| compound | symmetry | system | theory | result |
|---|---|---|---|---|
| ZrV2S4 | Cm | - | PBEsol+DMFT | theoretical electronic band gap 0.47 eV |
| YAuOSe | Cmme | - | evGW0@PBEsol | theoretical electronic band gap 0.81 eV |
| Ba2Sr2SiGeS8 | Pm | - | DFT-r2SCAN | V/N 26.4 Å3/atom |
| Zr2TiS6 | P-31c | - | rev-vdW-DF2 | theoretical electronic band gap 0.39 eV |
| La3Ni2Ge2 | Immm | - | PET-OMat-S (machine-learned potential) | ΔEf -0.66 eV atom⁻¹ |
| CuCd2GaS4 | I-42m | -0.5% uniaxial strain along [001] | DFT-r2SCAN | hole effective mass mh* harmonically averaged over directions 0.685 m₀; strain energy 0.075 meV/atom; σ (uniaxial, tension positive) -0.218 GPa |
| SrCd5P4 | P-3m1 | - | DFT-r2SCAN | ΔEf -0.38 eV atom⁻¹ |
| Sc2TiNbGe2 | P-4m2 | (001)-plane biaxial strain: +3% | DFT-HSE06 | D(E) averaged from about 0.2 eV below to about 0.2 eV above EF 0.375 states/eV per atom |